## aqueous cleavage of the Si-O bond of Si(OH)2-O in the ring Si(OH)2O(Si(OH)2O)2 (a cluster model of strained SiO2) by H3PO4, 3 further explicit waters, etchant at 1 mol/L, associative path
PBE0-D3(BJ)/SMD//B3LYP-D4 results
remark: this method missed its lab check
complexation free energy at 25 °C (reactant complex minus separated reactants): -6.8 kJ mol⁻¹
free energy of TS1 (Si–O formation with H transfer) relative to the isolated reactants at 25 °C: 67.8 kJ mol⁻¹
ΔGIM relative to the sum of the isolated reactants (adduct intermediate, T = 25 °C): 46.6 kJ mol⁻¹
free energy at 25 °C of the transition state TS2 for Si–O cleavage with 3-fold H transfer relative to the reactants at infinite separation: 62.4 kJ mol⁻¹
Gibbs free energy change from the separated reactants to the product complex at 25 °C: 13.7 kJ mol⁻¹

## free-standing (001) slab of tetragonal (P42/nmc) HfO2 with 6 cation layers, indexed on a 3.6 × 3.6 × 5.2 Å cell, with 3 H2O taken up on each face per 25 Å² cell
r2SCAN on r2SCAN+rVV10 geometries results
remark: not checked against measurements; the film left that phase as it relaxed, and what it became depends on the search
surface excess energy per unit area relative to the parent crystal and gaseous H2O at 0 K, averaged over both sides: -0.812 J/m^2
E − E_ref (ref.: bulk monoclinic P21/c with isolated H2O at 0 K): -67.1 meV per cation